| Compound | Space group | Method | Largest on-site spin moment [Bohr magnetons] |
|---|---|---|---|
| CuB2C8N8 | #12 | DFT-LDA | 0.659 |